## distrontium rhodate in I4/mmm, No. 139, at 9 GPa
DFT (LDA) results
magnetization M: 0.00 μ_B/atom

## Ba2VGaO5 in Ima2, No. 46
DFT-r2SCAN results
magnetization M: 0.00 μ_B/atom